Calculated properties

Crystal & Space group & Functional & Mean distance d$_{avg}$ of the 9 nearest atoms from the W site [angstrom] \\
\hline
VWSb4 & Cm & r2SCAN meta-GGA & 2.871 \\